Computed values

r2SCAN gives monoclinic Pd$_8$SiTe$_2$ (C2/m) a Te 5p PDOS per atom integrated over occupied states of 4.0 and a centre of gravity of the occupied Te 5p states with respect to the Fermi energy of -5.13 eV.